HSE06-D3(BJ)//r²SCAN+rVV10 gives the reaction Al(C2H5)2* + F* + C2H6(g) → Al(C2H5)3* + HF(g) at a top Al atom (originally bonded to 5 F) on amorphous form of AlF3 (surface unit cell of 1.39 nm²) (remark: not checked against measurements; a state may be metastable; one site of one small amorphous model) a ligand uptake energy (negative = exothermic) of 3.00 eV. r²SCAN+rVV10 + harmonic transition-state theory on rescaled rev-vdW-DF2 geometries and vibrations predicts that outward diffusion of H at the Ni-terminated δ-Ni2Si(100) surface (axes b < a < c, 1.9 H atoms/nm², from its most stable site up to 2.15 Å deep to that on the surface, no tunneling) (remark: not checked against measurements) has a common logarithm of the first-order rate constant (s⁻¹) at 200 °C of 11.4, a common logarithm of the first-order rate constant (s⁻¹) at 300 °C of 11.7 and a common logarithm of the first-order rate constant (s⁻¹) at 400 °C of 12.0. B2GP-PLYP-D3(BJ)//ωB97X-D3(BJ) predicts that the gas-phase dissociative ionization e⁻ + GaMe(AsH3) → Ga(AsH3) + CH3⁺ + 2 e⁻ (remark: not checked against measurements) has a minimum energy thermochemically required for the reaction at 0 K of 12.34 eV. r²SCAN with half a core hole gives an O atom (neighbours Ga at 1.86 Å (which has 4 O), In at 2.05 Å (5 O), In at 2.28 Å (6 O), In at 2.57 Å (6 O); 2.08 Å from the defect) at an O vacancy (charge +2; the missing O was bonded to 2 In and 1 Ga; nearest metals In at 2.0 Å, In at 2.2 Å, Ga at 2.3 Å, In at 3.6 Å and Zn at 3.8 Å) in a-In–Ga–Zn–O with cation ratio In:Ga:Zn = 10:1:1 (spectral broadening 1 eV, measured ZnO peak used as the energy calibration standard) (remark: not checked against measurements; a learned potential made the glass; includes a lasting rearrangement of the glass) an O K-edge XAS peak cross-section (1st of 3 peaks) of 1.06 Mb, an oxygen K-edge photoabsorption cross section at peak 2 of 3 of 0.85 Mb and a maximum cross-section of the 3rd of 3 peaks in the O K-edge absorption spectrum of 0.44 Mb. ωB97M-V/SMD//B3LYP-D4 with 12 explicit outer waters predicts that the aqueous equilibrium [In(H2O)6]³⁺ + H3SiO4⁻ ⇌ [In(H3SiO4)(H2O)5]²⁺ + H2O (ligand, in any protonation state: silicate) (remark: this method missed its lab check; the method's mean absolute error on like measurements is 1.8 log units) has a log K for binding at 25 °C of 6.2 and a ΔG°_rxn(25 °C) of -35.2 kJ/mol. HSE06 hybrid DFT gives the point defect As_O in monoclinic gallium sesquioxide (charge +2, spin 1/2, on the O site with 3 Ga at a mean 1.91 Å, about C1 symmetry, nucleus: O with 1 As at 1.83 Å and 2 Ga at 1.93 to 2.13 Å, 1.83 Å from the atom with the most spin) (remark: this charge is never the stable one) a ¹⁷O Fermi contact term of -6.04 MHz, a ¹⁷O anisotropic HFCC A_aniso (A∥ = A_iso + 2A_aniso) of -9.87 MHz, a ¹⁷O nuclear quadrupole coupling e²Qq/h of -6.45 MHz, an asymmetry of the EFG tensor of 0.88, an integrated spin magnetization in the atom's Voronoi volume of 0.049 electrons and a spin-up minus spin-down s occupation in the atom's PAW sphere of 0.001 electrons. r²SCAN+rVV10 gives the reaction H* + H* → H2(g) (recombinative desorption) at neighbouring atoms of two dimers in one row (Si-H and Si-H) on otherwise clean Si(001)-2×1, calculated in a cell of four dimers (surface cell area 1.18 nm²) (remark: not checked against measurements; a bare dimer is flat rather than buckled in some state; a state with two lone dangling bonds may have a lower, spin-polarized form) a reaction energy to the separated products of 1.97 eV and a pre-desorption reaction energy (to adsorbed products) of 2.12 eV. r²SCAN+rVV10 predicts that an NbOI2-type monolayer of NbOBr2 (at +4% biaxial strain, relaxed from a polar start) (remark: this method missed its lab check) has a polar displacement of the metals along the metal-oxygen chain axis of 0.235 Å.